Computed values

Within G0W0@r2SCAN (with r2SCAN's spin-orbit coupling added), Zn₃WN₄ (space group Pmn2₁) is found to have a computed G0W0+SOC direct band gap of 4.05 eV and a computed G₀W₀+SOC gap difference Eg(direct) − Eg(fundamental) of 0.25 eV.
Within G0W0@r2SCAN (with r2SCAN's spin-orbit coupling added), GeSb₂Se₄ (space group R3̄m) is found to have a computed G0W0+SOC direct band gap of 0.41 eV and a computed G₀W₀+SOC gap difference Eg(direct) − Eg(fundamental) of 0.00 eV.
bismuth scandate (BiScO₃) (space group C2/c) was studied in G0W0@r2SCAN (with r2SCAN's spin-orbit coupling added), where its computed G0W0+SOC direct band gap equals 4.09 eV and its computed G₀W₀+SOC gap difference Eg(direct) − Eg(fundamental) equals 0.16 eV.
Sr₅As₂P₆ (space group C2/m) was studied in G0W0@r2SCAN (with r2SCAN's spin-orbit coupling added), where its computed G0W0+SOC direct band gap equals 2.11 eV and its computed G₀W₀+SOC gap difference Eg(direct) − Eg(fundamental) equals 0.16 eV.
Within G0W0@r2SCAN (with r2SCAN's spin-orbit coupling added), Sn2Te5 (space group C2/m) is found to have a computed G0W0+SOC direct band gap of 0.82 eV and a computed G₀W₀+SOC gap difference Eg(direct) − Eg(fundamental) of 0.41 eV.
Within G0W0@r2SCAN (with r2SCAN's spin-orbit coupling added), wurtzite indium arsenide (space group P6₃mc) is found to have a computed G0W0+SOC direct band gap of 0.30 eV and a computed G₀W₀+SOC gap difference Eg(direct) − Eg(fundamental) of 0.00 eV.
Ag3Ge5P6 (space group I-43m) was studied in G0W0@r2SCAN (with r2SCAN's spin-orbit coupling added), where its computed G0W0+SOC direct band gap equals 0.92 eV and its computed G₀W₀+SOC gap difference Eg(direct) − Eg(fundamental) equals 0.03 eV.
Within G0W0@r2SCAN (with r2SCAN's spin-orbit coupling added), BaBS₃ (space group P1) is found to have a computed G0W0+SOC direct band gap of 3.36 eV and a computed G₀W₀+SOC gap difference Eg(direct) − Eg(fundamental) of 0.02 eV.